{"formula": "tetragonal LaIr2In2", "sg": "I4/mmm", "xc": "PET-MAD-S 1.6 (machine-learned potential)", "remark": "without LO-TO splitting", "top zone-centre optical mode [1/cm]": 195}
{"formula": "Ba4Ag2Ga", "sg": "R-3m", "case": "Pt substituting for Ag, 1 in 8", "xc": "hybrid DFT (HSE06)", "substitution energy E_sub [eV]": -1.15}